formula & symmetry & theory & result \\
\hline
Cd3ZnTe4 & P-43m & r2SCAN+rVV10 & mean Bader charge (Cd) 0.60 e; mean Bader charge (Zn) 0.62 e; mean Bader charge (Te) -0.60 e \\
Co$_{2}$La$_{6}$Sb & No. 71 & r²SCAN & mean Bader charge (La) 0.79 e; mean Bader charge (Co) -1.49 e; mean Bader charge (Sb) -1.76 e \\
YPdPt2Ga2 & P-3m1 & r²SCAN & mean Bader charge (Y) 1.87 e; mean Bader charge (Pd) -0.29 e; mean Bader charge (Pt) -1.35 e; mean Bader charge (Ga) 0.56 e \\
Sr2CuO2Br & R-3m & r²SCAN & mean Bader charge (Sr) 1.58 e; mean Bader charge (Cu) 0.42 e; mean Bader charge (O) -1.38 e; mean Bader charge (Br) -0.82 e \\
OPaTe & No. 129 & r2SCAN+rVV10 & mean Bader charge (Pa) 2.28 e; mean Bader charge (O) -1.33 e; mean Bader charge (Te) -0.95 e \\
Br$_{3}$HgV & No. 2 & r2SCAN+U+rVV10 & mean Bader charge (Hg) 0.05 e; mean Bader charge (V) 1.60 e; mean Bader charge (Br) -0.55 e \\
Ge$_{2}$IrSc$_{3}$Y$_{3}$ & No. 38 & r²SCAN & mean Bader charge (Y) 1.53 e; mean Bader charge (Sc) 1.35 e; mean Bader charge (Ir) -3.82 e; mean Bader charge (Ge) -2.41 e \\
Cr$_{2}$Ir$_{3}$V & No. 65 & r²SCAN & mean Bader charge (V) 1.28 e; mean Bader charge (Cr) 0.94 e; mean Bader charge (Ir) -1.06 e \\
AsCuO$_{4}$Tl$_{2}$ & No. 4 & r²SCAN & mean Bader charge (Tl) 0.75 e; mean Bader charge (Cu) 0.63 e; mean Bader charge (As) 2.75 e; mean Bader charge (O) -1.22 e \\
AlBaS$_{4}$Y & No. 11 & r2SCAN+rVV10 & mean Bader charge (Ba) 1.53 e; mean Bader charge (Y) 2.06 e; mean Bader charge (Al) 2.35 e; mean Bader charge (S) -1.49 e \\
Li$_{6}$MnO$_{24}$P$_{6}$V$_{3}$ & No. 1 & r2SCAN+U & mean Bader charge (Li) 0.91 e; mean Bader charge (Mn) 1.62 e; mean Bader charge (V) 2.16 e; mean Bader charge (P) 3.89 e; mean Bader charge (O) -1.54 e \\
TbV4Fe8 & I4/mmm & r²SCAN & mean Bader charge (Tb) 1.48 e; mean Bader charge (V) 0.66 e; mean Bader charge (Fe) -0.52 e \\